- adsorbate-free Ni (111) facet, Cl atom (bonded to 3 Ni of the surface) of the adsorbed product of the step MoO2Cl2 → MoO2Cl* + Cl*, coverage 1.20 per nm²: r2SCAN ΔSCF on r2SCAN+rVV10 geometries (remark: its lab check passed, but had no case like this; the product may have lower forms) BE(Cl 2p3/2) relative to the Fermi edge with single-line experimental calibration 198.60 eV
- Fe at the coincidence interface of Cu(111) with Ta-terminated WC-type TaN(0001), substituting on the most open Cu site, one solute atom per 0.66 nm², matched at 4:3 surface cells, rotated by 30°, TaN strained by -0.6% and -0.6%: r2SCAN (remark: not checked against measurements; an idealized interface, with no sites tried inside the TaN) energy of the segregated solute minus that of the solute on a substitutional site in bulk Cu -0.44 eV
- amorphous GaZnO_x (Ga/Zn = 2/1), O atom (of a hydroxyl; neighbours Ga at 1.88 Å (which has 4 O), Ga at 1.89 Å (4 O); H at 0.998 Å; 1.0 Å from the defect) at an O vacancy holding two H (charge +2; as one H on metal and a hydroxyl; the missing O was bonded to 2 Ga and 2 Zn; nearest metals Ga at 1.9 Å, Zn at 1.9 Å, Ga at 2.4 Å, Zn at 2.5 Å and Zn at 3.3 Å): HSE06 ΔSCF on r2SCAN geometries (remark: a learned potential made the glass; without the cell's charged background, about 0.2 eV higher per unit of positive charge) O 1s core-level binding energy shift relative to the O average in the defect-free film 1.84 eV
- low-density amorphous structure of InGaZnO4 at 5.24 grams per cubic centimetre, O atom (bonded to 2 In and 1 Zn; 3.68 Å from the defect) at an O vacancy with one H 2.1 Å away (charge -1; as H on metal; the missing O was bonded to 2 Ga and 1 Zn; the metals nearest to the vacant site are Ga at 1.4 Å, Ga at 1.4 Å, Zn at 1.9 Å, Ga at 3.8 Å and In at 3.8 Å): LAK on r2SCAN geometries (remark: such values missed their lab check; a learned potential made the glass; metals trap two of the electrons, and in HSE06 such forms are almost never as stable as charge +1) ¹⁷O quadrupole coupling C_Q (eQV_zz/h) 4.25 MHz